Calculated properties

Q: What does DFT (PBEsol) give for a (100)-oriented slab of Sc3SiSe (~15 Å thick, indexed on the ordered crystal's axes, outermost Sc replaced by Fe)?
A: The DOS within ~0.2 eV of E_F is 0.838 states/eV per atom, the degree of spin polarisation around E_F is -8.35 % and the maximum local spin moment is 1.528 μ_B.

Q: What does r2SCAN-L give for the (11-20) surface of BaSrF2 [R-3m] (6.6 Å film)?
A: The DOS within ~0.2 eV of E_F is 0.336 states/eV per atom.

Task: estimate the DFT (r2SCAN) result for the (100) surface of Hf2TaNbGe2 [Immm] (3.8 Å film).
Answer: DOS within ~0.2 eV of E_F 1.331 states/eV per atom

Q: What does TASK give for a (10-10) film of CdO (about 13 Å thick, with Te for the outermost O)?
A: The DOS within ~0.2 eV of E_F is 0.110 states/eV per atom.

Q: What does MS-B86bl give for MoFe2Pt3 [P4/mmm, No. 123]?
A: The DOS within ~0.2 eV of E_F is 0.570 states/eV per atom, the degree of spin polarisation around E_F is -20.67 % and the maximum local spin moment is 3.099 μ_B.

Task: estimate the DFT (PBEsol) result for the (110) face of CoAgCu [C2/m, No. 12] (thickness t = 10.1 Å).
Answer: DOS within ~0.2 eV of E_F 0.811 states/eV per atom, degree of spin polarisation around E_F -60.42 % and maximum local spin moment 1.828 μ_B

Q: What does DFT (r2SCAN) give for the (100) face of GdCo2B2C [I4/mmm, No. 139] (thickness t = 3.5 Å)?
A: The DOS within ~0.2 eV of E_F is 0.413 states/eV per atom, the degree of spin polarisation around E_F is -2.96 % and the maximum local spin moment is 6.770 μ_B.

Q: What does hybrid DFT (HSE06) give for the (001) surface of Ca2Ni [Cmcm] (6.0 Å film)?
A: The DOS within ~0.2 eV of E_F is 0.484 states/eV per atom.